- SnGeSi2O8 in P1: RPBE (remark: doubtful: it includes the strain energy of another functional's geometry) energy of mixing from GeSiO4 and SnSiO4 in the Pc structure -14.84 meV/atom